Calculated properties

Q: What does ωB97M-V//ωB97X-D3(BJ) give for gaseous TeH(NEt2) (name: (diethylamido)hydridotellurium)?
A: The Te 5p contribution to the orbital occupied by the extra electron in the fragmented anion is 95 % and the ⟨r²⟩^(1/2) of the extra electron's orbital in the dissociated anion is 1.9 angstrom.